fluorinated (001)-oriented m-HfO2 slab with 7.6 bridge-bonded F atoms per nm², N atom (bonded to N and O) of intact adsorbed N2O, surface concentration Γ = 0.95 nm⁻² by PBEsol ΔSCF on r2SCAN+rVV10 geometries (remark: not checked against measurements; one of several forms of this termination; the surface is metastable, as it has a lower form; less sure, as electrons probably drifted into a level that the hole pulls down) => core-level N 1s binding-energy shift (relative to N bonded to N and O in gaseous N2O) -0.90 eV
amorphous InGaZnO4 with 6.9 OH per nm², N atom (in C8H23N2Si; bonded to H, 2 C and Si; donating an H bond to O) of reacted SiH2(NEt2)2 (turned into C8H23N2Si (with H from the slab, on Ga and O)), coverage 0.43 per nm² by r2SCAN ΔSCF on r2SCAN+rVV10 geometries (remark: not checked against measurements; one small patch, and a learned potential made the glass; the surface is metastable, as it has a lower form; other products may be lower) => N 1s ΔEB vs. gas-phase BDEAS N bonded to 2 C and Si 0.85 eV, initial-state part of the N 1s shift (relative to N bonded to 2 C and Si in gaseous SiH2(NEt2)2) 1.65 eV, final-state (screening) part of the N 1s shift (relative to N bonded to 2 C and Si in gaseous SiH2(NEt2)2) -0.80 eV
Al2SiO5/GaN(0001) interface, N atom (bonded to 3 Ga at 1.93 to 1.95 Å and 1 Ge at 2.03 Å; bonded to the added Ge; 1.6 Å into the GaN from the interface at the Ga face (0001) of GaN) at a Ga dangling bond (backed by three N) with Ge in place of the Ga (charge 0; 0.6 Å into the GaN from the interface at the Ga face (0001) of GaN) in a stack by r2SCAN ΔSCF on HSE06 geometries (remark: atoms' shifts narrowly missed their lab check; one small model of the interface) => EB(N 1s, with defect) − EB(N 1s, same atom without defect) 0.00 eV
hydroxylated monoclinic ZrO2(001) surface (7.5 bridging OH/nm²), N atom (in C8H24N4Ta; bonded to 2 C and Ta; one of 2 alike) of the adsorbed product of the step O-H* + Ta(NMe2)5 → O-Ta(NMe2)4* + HNMe2, surface concentration Γ = 0.93 nm⁻² by HSE06 ΔSCF on r2SCAN+rVV10 geometries (remark: not checked against measurements; the product may have lower forms) => core-level N 1s binding-energy shift relative to N bonded to 2 C and Ta in gaseous Ta(NMe2)5, a mean over 5 such atoms -0.12 eV
(0001) face of beta-Si3N4 bearing 6.0 NH2 and 6.0 NH species per square nanometre, N atom (in C9H17N2Zr; bonded to 2 C and Zr; accepting an H bond from N; one of 2 alike) of the adsorbed product of the step N-H* + ZrCp(NMe2)3 → N-Zr(C5H5)(NMe2)2* + HNMe2, surface concentration Γ = 0.67 nm⁻² by r2SCAN ΔSCF on r2SCAN+rVV10 geometries (remark: not checked against measurements; the product may have lower forms) => ΔEB N 1s relative to ZrCp(NMe2)3 in the gas phase, N with 2 C and Zr neighbours, averaged over 3 atoms -0.93 eV, initial-state part of the N 1s shift (relative to N bonded to 2 C and Zr in gaseous ZrCp(NMe2)3, a mean over 3 such atoms) -0.14 eV, final-state (screening) part of the N 1s shift (relative to N bonded to 2 C and Zr in gaseous ZrCp(NMe2)3, a mean over 3 such atoms) -0.79 eV
4H-CSi (#186), aluminum dopant on a silicon site neighboring a nitrogen dopant on a carbon site, 4H polytype, charge 0, on the Si site with 4 C at 1.88 to 1.89 Å and the C site with 4 Si at 1.88 to 1.90 Å, atom: N with 3 Si at 1.86 to 1.87 Å and 1 Al at 2.00 Å, part of the defect by r2SCAN ΔSCF (remark: such values missed their lab check) => N 1s core-level binding energy shift relative to substitutional N on the C site in charge state +1 -0.83 eV, N 1s BE shift due to initial-state effects, relative to the N-on-C defect at q = +1 -0.97 eV, final-state relaxation contribution to the N 1s BE shift (reference: N on the C sublattice at charge +1) 0.14 eV
pristine rhodium (111) substrate, N atom (in CH3N; bonded to C, and to 3 Rh of the surface) of the adsorbed product of the step NMe2* → NMe* + CH3* (earlier: NMe2 is adsorbed alone), surface concentration Γ = 1.01 nm⁻² by PBEsol ΔSCF on r2SCAN+rVV10 geometries (remark: not checked against measurements; the product may have lower forms) => core-level N 1s binding-energy shift (relative to N bonded to H and 2 C in gaseous HNMe2, after adding the adsorbate-free surface's work function) -1.36 eV
Si3N4 on the polar faces of GaN, N atom (bonded to 3 Si at 1.79 to 1.82 Å; 2.3 Å from the defect's centre; 4.8 Å into the amorphous Si3N4 from the interface at the Ga face (0001) of GaN) at an N vacancy (charge +1; 3.7 Å into the amorphous Si3N4 from the interface at the Ga face (0001) of GaN) in a stack by HSE06 ΔSCF (remark: atoms' shifts narrowly missed their lab check; one small model of the interface; includes a wider rearrangement of the stack; a lower structure may be missing; includes this model's interface dipole) => ΔEB(N 1s) with respect to the mean EB inside the GaN without the defect 0.70 eV
gaseous dimethylamine (HNMe2), N atom (bonded to H and 2 C), isolated molecule by CCSD(T) with a fixed core hole on r2SCAN+rVV10 geometries => ΔBE(N 1s) vs. gas-phase NH3 (reference N bonded to 3 H) -0.67 eV
Al2O3/GaN(0001) interface, N atom (bonded to 3 Ga at 1.83 to 1.85 Å; 2.2 Å from the defect's centre; 1.3 Å into the GaN from the interface at the Ga face (0001) of GaN) at a Ga vacancy (charge -3; 3.4 Å into the GaN from the interface at the Ga face (0001) of GaN) in a stack by r2SCAN ΔSCF on HSE06 geometries (remark: atoms' shifts narrowly missed their lab check; one small model of the interface; the glass has partly ordered; includes a wider rearrangement of the stack) => ΔEB(N 1s) with respect to the mean EB inside the GaN without the defect -2.21 eV
bare Ag(111), N atom (in H3N2; bonded to 2 H and N, and to Ag of the surface) of the adsorbed product of the step N2H4 → NHNH2* + H* (N2H4 dissociates at a bond to H), coverage 0.87 per nm² by PBEsol ΔSCF on r2SCAN+rVV10 geometries (remark: not checked against measurements; the product may have lower forms) => N 1s binding energy shift with respect to N bound to 2 H and another N in gaseous N2H4 (adsorbate-free surface's work function added) -1.51 eV
AlN(10-10) (clean surface), N atom (in C3H8N; bonded to 2 C, and to Al of the surface) of reacted Hf(NEtMe)4 (split into C9H24HfN3 (on Al and N) and C3H8N (on Al)), surface concentration Γ = 0.59 nm⁻² by PBEsol ΔSCF on r2SCAN+rVV10 geometries (remark: not checked against measurements; other products may be lower) => N 1s core-electron binding energy (CEBE) relative to that of N with 2 C and one Hf as bonded neighbors in the free TEMAH molecule -0.02 eV
pristine aluminum (111) substrate, N atom (bonded to 2 C and Ti, and to Al of the surface; one of 2 alike) of intact adsorbed Ti(NMe2)4, surface concentration Γ = 0.91 nm⁻² by r2SCAN ΔSCF on r2SCAN+rVV10 geometries (remark: not checked against measurements; partly dissociated, with a bond stretched by over 18%) => N 1s binding energy shift with respect to N bound to 2 C and one Ti in gas-phase TDMAT (work function of the adsorbate-free surface added) -0.16 eV, initial-state part of the N 1s shift (relative to N bonded to 2 C and Ti in gaseous Ti(NMe2)4, after adding the adsorbate-free surface's work function) 1.71 eV, final-state (screening) part of the N 1s shift (relative to N bonded to 2 C and Ti in gaseous Ti(NMe2)4, after adding the adsorbate-free surface's work function) -1.87 eV
GaAs(110) (clean surface), N atom (bonded to 2 C, and to Ga of the surface) of intact adsorbed Sn(NMe2)4, surface concentration Γ = 0.74 nm⁻² by PBEsol ΔSCF on r2SCAN+rVV10 geometries (remark: not checked against measurements; partly dissociated, with a bond stretched by over 18%) => N 1s core-level shift relative to N bonded to 2 C and Sn in gas-phase Sn(NMe2)4 -0.39 eV
hexagonal La2O3, nitrogen dopant on an oxygen site neighboring a silicon dopant on a lanthanum site, charge 0, on the O site with 4 La at 2.37 to 2.45 Å, atom: N with 1 Si at 1.71 Å and 3 La at 2.50 to 2.62 Å, part of the defect by HSE06 ΔSCF on r2SCAN geometries (remark: such values missed their lab check) => N 1s core-level binding energy shift relative to substitutional N on the O site in charge state -1 0.76 eV
Si3N4 on Si(001), N atom (bonded to 1 H at 1.03 Å and 3 Si at 1.84 to 1.89 Å; 3.4 Å from the defect's centre; 1.4 Å into the amorphous Si3N4 from the interface) at interstitial H (charge +1; 0.4 Å into the amorphous Si3N4 from the interface) in a stack by PBEsol ΔSCF on HSE06 geometries (remark: atoms' shifts narrowly missed their lab check; one small model of the interface; a bond of the stack has broken) => EB − ⟨EB⟩ for N 1s (average taken inside the amorphous Si3N4 without the defect) 1.75 eV, initial-state N 1s CLS vs. the mean line of the defect-free a-Si3N4 interior 1.94 eV, core-hole relaxation contribution to the N 1s chemical shift vs. the defect-free a-Si3N4 interior average -0.19 eV
SiO2 on Si3N4, N atom (bonded to 1 N at 1.51 Å and 2 Si at 1.72 to 1.82 Å; 2.6 Å from the defect's centre; 3.5 Å into the amorphous Si3N4 from the interface) at interstitial O (charge 0; 2.4 Å into the amorphous Si3N4 from the interface) in a stack by r2SCAN ΔSCF on HSE06 geometries (remark: atoms' shifts narrowly missed their lab check; one small model of the interface; atoms move off their sites) => EB(N 1s, with defect) − EB(N 1s, same atom without defect) 0.85 eV
amorphous SiO2 surface at a coverage of 4.1 F atoms per nm², N atom (bonded to 3 H, and to Si of the surface; donating an H bond to F) of intact adsorbed NH3, surface concentration Γ = 0.69 nm⁻² by PBEsol ΔSCF on r2SCAN+rVV10 geometries (remark: not checked against measurements; one small patch, and a learned potential made the glass; the surface is metastable, as it has a lower form) => ΔBE(N 1s) vs. gas-phase NH3 (reference N bonded to 3 H) 1.79 eV
nitrided SiO2 layer on the basal faces of 4H-SiC, N atom (bonded to 3 Si at 1.77 to 1.82 Å; 2.9 Å from the defect's centre; 0.9 Å into the 4H-SiC from the interface at the C face (000-1) of 4H-SiC) at interstitial H (charge -1; 0.2 Å into the amorphous SiO2 from the interface at the C face (000-1) of 4H-SiC) in a stack by HSE06 ΔSCF (remark: atoms' shifts narrowly missed their lab check; one small model of the interface; atoms move off their sites) => EB(N 1s, with defect) − EB(N 1s, same atom without defect) -0.45 eV
bare, unpassivated (101) surface of the anatase polymorph of TiO2, N atom (bonded to 2 C and Si, and to Ti of the surface; one of 2 alike) of intact adsorbed SiMe2(NMe2)2, surface concentration Γ = 0.86 nm⁻² by PBEsol ΔSCF on r2SCAN+rVV10 geometries (remark: not checked against measurements) => N 1s BE shift referenced to N attached to 2 C and one Si in BDMADMS vapor 0.90 eV
clean Ge(100)-p(2×2) with buckled dimers, N atom (in NH; bonded to H, and to 2 Ge of the surface) of reacted NH (inserted into a surface Ge-Ge bond), surface concentration Γ = 0.78 nm⁻² by HSE06 ΔSCF on r2SCAN+rVV10 geometries (remark: not checked against measurements; other products may be lower) => ΔBE(N 1s) vs. gas-phase NH3 (reference N bonded to 3 H) -3.68 eV
pristine palladium (111) substrate, N atom (bonded to 2 C and Hf; one of 2 alike) of intact adsorbed Hf(NMe2)4, surface concentration Γ = 0.95 nm⁻² by PBEsol ΔSCF on r2SCAN+rVV10 geometries (remark: not checked against measurements) => work-function-corrected N 1s BE shift (adsorbate-free surface Φ added) relative to N bonded to 2 C and Hf in gas-phase TDMAHf -0.08 eV
fluorinated hexagonal (wurtzite) ZnO(10-10) with a surface F density of 11.9 nm⁻², N atom (bonded to 2 C and Si, and to Zn of the surface) of intact adsorbed SiMe3(NMe2), surface concentration Γ = 0.75 nm⁻² by r2SCAN ΔSCF on r2SCAN+rVV10 geometries (remark: not checked against measurements; the surface is metastable, as it has a lower form; a bond of the surface opens) => shift in nitrogen 1s binding energy from its value for N bonded to 2 C and one Si in N,N-dimethyltrimethylsilylamine vapour 2.34 eV, N 1s core-level shift in the initial-state approximation, referenced to N bonded to 2 C and Si in gaseous Me3SiNMe2 3.57 eV, core-hole screening contribution to the N 1s BE shift with respect to N bonded to 2 C and one Si in the free Me3SiNMe2 molecule -1.23 eV
wurtzite GaN (P63mc), interstitial Ir, charge -1, atom: N with 3 Ga at 1.85 to 1.95 Å and 1 Ir at 2.10 Å, 2.1 Å from the defect by HSE06 ΔSCF on r2SCAN geometries (remark: such values missed their lab check) => change in nitrogen 1s binding energy from its perfect-crystal value -1.44 eV
SiO2 on the polar planes of Al0.25Ga0.75N, N atom (bonded to 1 Al at 1.90 Å and 3 Ga at 1.95 to 1.97 Å; 3.9 Å from the defect's centre; 5.9 Å into the Al0.25Ga0.75N from the interface at the N face (000-1) of Al0.25Ga0.75N) at interstitial H (charge -1; 4.5 Å into the Al0.25Ga0.75N from the interface at the N face (000-1) of Al0.25Ga0.75N) in a stack by HSE06 ΔSCF (remark: atoms' shifts narrowly missed their lab check; one small model of the interface) => ΔEB(N 1s) with respect to the mean EB inside the Al0.25Ga0.75N without the defect -0.30 eV
Si(100)-(2×1), with one Cl on each dimer atom, N atom (in C6H18AlN3; bonded to 2 C and Al, and to Si of the surface) of reacted Al(NMe2)3 (turned into C6H18AlClN3 (with Cl from the slab, on Si)), coverage 0.85 per nm² by PBEsol ΔSCF on r2SCAN+rVV10 geometries (remark: not checked against measurements; other products may be lower) => N 1s CLS (reference: N bonded to 2 C and Al in gas-phase Al(N(CH3)2)3) 1.06 eV
BN (F-43m), Fe on B's site, charge +1, atom: N with 3 B at 1.56 Å and 1 Fe at 1.74 Å, 1.7 Å from the defect by r2SCAN ΔSCF (remark: such values missed their lab check) => change in nitrogen 1s binding energy from its perfect-crystal value 0.67 eV, initial-state component of the nitrogen 1s XPS chemical shift, referenced to the defect-free host 1.26 eV, final-state relaxation contribution to the N 1s BE shift from the perfect-lattice value -0.59 eV
bare NiAl(110), N atom (bonded to 2 C and Hf, and to Al of the surface) of intact adsorbed HfCp(NMe2)3, coverage 1.08 per nm² by PBEsol ΔSCF on r2SCAN+rVV10 geometries (remark: not checked against measurements; the hole is probably overscreened in this small cell) => core-level N 1s binding-energy shift (relative to N bonded to 2 C and Hf in gaseous HfCp(NMe2)3, a mean over 3 such atoms, after adding the adsorbate-free surface's work function) 0.68 eV
amorphous Ta2O5 with a surface OH density of 4.7 nm⁻², N atom (in C4H14N2OZr; bonded to 2 C and Zr; accepting an H bond from O) of the adsorbed product of the step O-Zr(NMe2)3* + H2O → O-Zr(NMe2)2(OH)* + HNMe2 (earlier: Zr(NMe2)4 binds at O-H and loses NMe2 as HNMe2), surface concentration Γ = 0.79 nm⁻² by r2SCAN ΔSCF on r2SCAN+rVV10 geometries (remark: not checked against measurements; one small patch, and a learned potential made the glass; the surface is metastable, as it has a lower form; one NMe2 had taken a further hydrogen beforehand, which the equation doesn't show; the product may have lower forms) => change in N 1s binding energy from that of N bonded to 2 C and Zr in tetrakis(dimethylamino)zirconium vapour 0.10 eV, initial-state effect on the N 1s XPS shift from N bound to 2 C and Zr in the free Zr(NMe2)4 molecule 1.04 eV, relaxation contribution to the N 1s BE shift relative to N bonded to 2 C and Zr in the free Zr(NMe2)4 molecule -0.94 eV
Si0.5Ge0.5(100) with Si–OH and Ge–H on every dimer, alternating sides along the dimer row, N atom (in C8H26N4Sn; bonded to 2 C and Sn; accepting an H bond from O) of reacted Sn(NMe2)4 (turned into C8H26N4Sn (with H2 from the slab, on Ge)), surface concentration Γ = 0.82 nm⁻² by PBEsol ΔSCF on r2SCAN+rVV10 geometries (remark: not checked against measurements; one random arrangement of the alloy; other products may be lower) => N 1s core-level shift relative to N bonded to 2 C and Sn in gas-phase Sn(NMe2)4 -0.50 eV
pristine cobalt (0001) substrate, N atom (bonded to N and C, and to 2 Co of the surface) of intact adsorbed benzotriazole, surface concentration Γ = 1.19 nm⁻² by PBEsol ΔSCF on r2SCAN+rVV10 geometries (remark: not checked against measurements) => core-level N 1s binding-energy shift (relative to N bonded to N and C in gaseous benzotriazole, after adding the adsorbate-free surface's work function) -0.49 eV
bare TiN(100), N atom (in C12H29N3Ta; bonded to 2 C and Ta) of the adsorbed product of the step Ta(NtBu)(NEt2)3 → Ta(NtBu)(NEt2)2* + NEt2*, coverage 0.86 per nm² by PBEsol ΔSCF on r2SCAN+rVV10 geometries (remark: not checked against measurements; the product may have lower forms; the hole is probably overscreened in this small cell) => core-level N 1s binding-energy shift (relative to N bonded to 2 C and Ta in gaseous Ta(NtBu)(NEt2)3, after adding the adsorbate-free surface's work function) -0.86 eV